Computed values

Compound	Case	Method	Remark	Lowest-energy charge state with the Fermi level at the GaN valence band edge [e]	Stable charge q at the GaN conduction-band edge Fermi level position [e]
near-interface N vacancy in Si₃N₄/GaN(1-100)	2.5 Å into the amorphous Si3N4 from interface 2, at a site bonded to 3 Si	r2SCAN	one site in one model; shallow levels aren't counted	3	1
missing oxygen atom with 2 added hydrogen atoms near the GaN(0001)/Al₂O₃ interface	0.8 Å into the amorphous Al2O3 from interface 1, the Ga face, (0001), of GaN against Al2O3	TASK	one site in one model; shallow levels aren't counted	2	0.00
interstitial H near SiO₂-covered polar faces of GaN	1.8 Å into the amorphous SiO2 from interface 1, the Ga face, (0001), of GaN against SiO2, bonded to 1 O at charge +1, bonded to 1 Si at charge -1	TASK	one site in one model; shallow levels aren't counted; includes a wider rearrangement of the stack; its depth differs with its charge	1	-1
gallium vacancy near the heterointerface of pseudomorphic Al₀.₂₅Ga₀.₇₅N grown on GaN(0001)	1.6 Å into the Al0.25Ga0.75N from interface 1, the Ga face, (0001), of GaN against Al0.25Ga0.75N, at a site bonded to 4 N	HSE06	one site in one model; shallow levels aren't counted; the defect moves or rebonds away from this site	3	-3
a Ga dangling bond (backed by three N) with Ge in place of the Ga near the interface of HfO2 on GaN(0001)	0.7 Å into the GaN from interface 1, the Ga face, (0001), of GaN against HfO2	HSE06	one site in one model; shallow levels aren't counted	2	0.00
gallium vacancy near the heterointerface of pseudomorphic Al₀.₅Ga₀.₅N grown on GaN(0001)	3.5 Å into the Al0.5Ga0.5N from interface 2, the N face, (000-1), of GaN against Al0.5Ga0.5N, at a site bonded to 4 N	TASK	one site in one model; shallow levels aren't counted	0.00	-3